## Ge3As2Te6 in R3m, p-type carriers
r2SCAN+SOC results
remark: The undoped crystal's own electrons and holes change the coefficient by 10 μV/K or more up to 10²⁰ per cm³ at 300 K, up to 10²⁰ at 600 K and up to 10²⁰ at 900 K, and the second set's often at heavier doping and lower temperature too. Those values hang on the overlap, and on giving electrons and holes the same relaxation time. r2SCAN can close a real gap. HSE06 gives these bands no gap
Seebeck coefficient at 300 K (doping 1e+21 per cm³): 12 μV/K

## Sr6NiIr in C2/m, Ir-193 Mossbauer data
r2SCAN+rVV10 results
quadrupole splitting (Ir): 0.13 mm/s
field gradient Vzz (Ir): 0.85 ×10²¹ V/m²
field gradient's asymmetry (Ir): 0.02

## CsRhIrSb2 in I-4m2
r2SCAN+rVV10 results
field gradient Vzz (Ir): 10.7 ×10²¹ V/m²
field gradient's asymmetry (Ir): 0.00
quadrupole coupling size (Ir): 211 MHz
highest NQR line (Ir): 105 MHz

## ordered WTe0.5Se0.5S in P3m1
r2SCAN+rVV10 results
states at Fermi level with spin-orbit coupling: 0.06 per eV per atom

## Li8N2Te in I41md, Eu on Li's site, site 8b at 0 0.15 0.18, in the growth that favours it most
r2SCAN with HSE06 band edges results
formation energy with Fermi level at valence band top (charge +1): -0.12 eV

## SrLaPt2Ga2 in P-3m1
r2SCAN results
field gradient Vzz (Pt): 30.9 ×10²¹ V/m²
field gradient's asymmetry (Pt): 0.00

## chi-WCo3
r2SCAN+SOC results
magnetic anisotropy constant: 1.09 MJ/m³
magnetic anisotropy energy: 0.10 meV per magnetic atom

## YBiOS2 in P4/nmm
r2SCAN+rVV10 shifted to the HSE06 gap results
direct absorption at 589 nm: 29 per μm